Simulation summary

Task: estimate the DFT (PBEsol) result for triclinic Ba4SnGe3O12 (space group P1).
Answer: mean electronic relative permittivity 3.472 and long-wavelength refractive index (mean over directions) 1.863

Task: estimate the HSE06 hybrid DFT result for Ti2CuAl3 (space group Pm).
Answer: lowest optical phonon at the zone centre (negative if imaginary) 64.82 cm⁻¹

Task: estimate the r2SCAN meta-GGA result for Rh5Zn (space group P4/mmm) (+2.4% biaxial strain in the (001) plane).
Answer: lowest optical phonon at the zone centre (negative if imaginary) 93.06 cm⁻¹

Q: What does DFT-LDA give for rhombohedral Cs2Na2HgAs2 (space group R-3m)?
A: The lowest optical phonon at the zone centre (negative if imaginary) is 33.26 cm⁻¹.

Q: What does r2SCAN meta-GGA give for monoclinic Sr2Ca4TeSeS4 (space group C2)?
A: The mean distance from Se to its 6 nearest neighbours is 3.006 Å and the mean distance from S to its 6 nearest neighbours is 2.956 Å.

Q: What does N12 give for orthorhombic Mg2HgZnTe4 (space group Pmm2) (remark: without LO-TO splitting)?
A: The highest zone-center phonon is 255 cm⁻¹.

Task: estimate the PET-MAD-S 1.6 (machine-learned potential) result for monoclinic MgHg2TeSSe (space group P21) (remark: without LO-TO splitting).
Answer: highest zone-center phonon 326 cm⁻¹

Q: What does HSE06 hybrid DFT give for rhombohedral Ga7P3As3Sb (space group R3m) (-1.2% strain applied along the [0001] axis)?
A: The computed band gap is 0.6 eV.

Q: What does HSE06 hybrid DFT give for monoclinic IrCu2 (space group C2/m)?
A: The computed band gap is 0.0 eV.

Q: What does DFT (PBEsol) give for orthorhombic ordered NaBr0.5Cl0.5 (space group Cmmm)?
A: The formation energy is -1.7 eV per atom.

Task: estimate the DFT (PBEsol) result for ScAl5N6 (space group P-4m2) (remark: without LO-TO splitting).
Answer: highest zone-center phonon 828 cm⁻¹

Task: estimate the HISS result for Ag2B (space group Fm-3m).
Answer: density of states within about 0.4 eV of the Fermi level 0.318 states/eV per atom

Q: What does OFR2 give for orthorhombic ordered W0.5Mo0.5Rh (space group Cmmm) (remark: doubtful)?
A: The mean Fermi velocity is 6.199 10⁵ m/s.

Task: estimate the TM result for hexagonal NaBC (space group P63/mmc) (+3% biaxial (0001) strain at constant perpendicular cell length).
Answer: energy relative to the unstrained cell 27.65 meV/atom and mean in-plane stress, positive in tension 15.13 GPa

Q: What does DFT (PBEsol) give for rhombohedral Ba3Sb2O8 (space group R-3m) ((0001) in-plane biaxial strain of +1.2%)?
A: The lowest optical phonon at the zone centre (negative if imaginary) is -62.45 cm⁻¹.

Task: estimate the MS1 result for monoclinic CsC2O2 (space group C2/m) (-2.4% strain applied along the [010] axis).
Answer: volume 20 Å³ per atom